Simulation summary

[HSE06] HgAt2 [I-42d]: density = 7.115 g cm⁻³, ⟨d_NN⟩ = 2.915 angstrom, a-axis length = 6.767 angstrom, lattice constant c = 12.65 angstrom, average distance from the Hg site to its 4 nearest neighbors = 2.915 angstrom
[GGA-PBEsol] PdPtFeTe6 [P312]: density = 8.894 g cm⁻³, ⟨d_NN⟩ = 2.570 angstrom, a-axis length = 6.814 angstrom, lattice constant c = 5.214 angstrom, average distance from the Fe site to its 6 nearest neighbors = 2.535 angstrom
[HSE06+D3] CBrN [Imm2]: density = 2.280 g cm⁻³, ⟨d_NN⟩ = 1.364 angstrom, unit-cell parameter b = 6.564 angstrom, lattice constant c = 5.704 angstrom, mean radius of the first coordination shell around the bromine site = 1.779 angstrom [observed: CBrN (Pmmn): density = 2.015 g/cm³ (293 K)]
[GGA-PBEsol] GaPd8Ru2 [C2/m]: density = 11.91 g cm⁻³, ⟨d_NN⟩ = 2.652 angstrom, a-axis length = 13.93 angstrom, unit-cell parameter b = 3.830 angstrom, lattice constant c = 6.057 angstrom, interaxial angle β in the conventional cell = 104.2 degrees
[r²SCAN] ZnHg2Te3 [Immm]: density = 8.787 g cm⁻³, ⟨d_NN⟩ = 2.929 angstrom, a-axis length = 4.212 angstrom, unit-cell parameter b = 5.942 angstrom, lattice constant c = 12.83 angstrom, average distance from the Hg site to its 6 nearest neighbors = 3.034 angstrom
[GGA-PBEsol] MnCuBaS3 [P21/m]: density = 4.905 g cm⁻³, ⟨d_NN⟩ = 2.435 angstrom, a-axis length = 7.713 angstrom, unit-cell parameter b = 3.834 angstrom, lattice constant c = 8.579 angstrom, interaxial angle β in the conventional cell = 110.1 degrees
[r2SCAN+rVV10] InFeI3 [C2/m]: density = 4.760 g cm⁻³, ⟨d_NN⟩ = 2.734 angstrom, a-axis length = 13.23 angstrom, unit-cell parameter b = 9.464 angstrom, lattice constant c = 6.159 angstrom, interaxial angle β in the conventional cell = 94.13 degrees
[r²SCAN] Ni2Mo3Nb4 [P-3m1]: density = 9.144 g cm⁻³, ⟨d_NN⟩ = 2.650 angstrom, a-axis length = 4.432 angstrom, lattice constant c = 8.292 angstrom, average distance from the Ni site to its 8 nearest neighbors = 2.725 angstrom
[r²SCAN] BiYO4 [I41/amd]: density = 6.425 g cm⁻³, ⟨d_NN⟩ = 2.047 angstrom, a-axis length = 7.312 angstrom, lattice constant c = 6.996 angstrom, average distance from the Bi site to its 4 nearest neighbors = 1.998 angstrom
[GGA-PBEsol] Al3Ga2PdZn3 [P-62m]: density = 6.153 g cm⁻³, ⟨d_NN⟩ = 2.599 angstrom, a-axis length = 7.147 angstrom, lattice constant c = 3.191 angstrom, average distance from the Zn site to its 11 nearest neighbors = 2.832 angstrom
[r2SCAN+D3(BJ)] Sc2CI2 [P-3m1]: density = 5.108 g cm⁻³, ⟨d_NN⟩ = 2.622 angstrom, a-axis length = 3.650 angstrom, lattice constant c = 10.02 angstrom, average distance from the Sc site to its 3 nearest neighbors = 2.416 angstrom
[r²SCAN] BiCu3S4 [P-43m]: density = 5.415 g cm⁻³, ⟨d_NN⟩ = 2.330 angstrom, a-axis length = 5.450 angstrom, average distance from the Bi site to its 4 nearest neighbors = 2.595 angstrom
[r²SCAN] Pb3Zn4SiAs8 [C2]: density = 6.193 g cm⁻³, ⟨d_NN⟩ = 2.460 angstrom, a-axis length = 8.281 angstrom, unit-cell parameter b = 11.78 angstrom, lattice constant c = 8.307 angstrom, interaxial angle β in the conventional cell = 90.19 degrees
[r²SCAN] ScYN2 [C2/m]: density = 5.130 g cm⁻³, ⟨d_NN⟩ = 2.302 angstrom, a-axis length = 5.772 angstrom, unit-cell parameter b = 10.02 angstrom, lattice constant c = 5.754 angstrom, interaxial angle β in the conventional cell = 109.1 degrees
[HSE06] caesium magnesium fluoride [Pm-3m]: density = 4.766 g cm⁻³, ⟨d_NN⟩ = 2.280 angstrom, a-axis length = 4.210 angstrom, average distance from the Mg site to its 4 nearest neighbors = 2.105 angstrom
[GGA-PBEsol] MgCuSe2 [Cmc21]: density = 4.761 g cm⁻³, ⟨d_NN⟩ = 2.471 angstrom, a-axis length = 3.902 angstrom, unit-cell parameter b = 15.86 angstrom, lattice constant c = 5.540 angstrom, average distance from the Cu site to its 5 nearest neighbors = 2.511 angstrom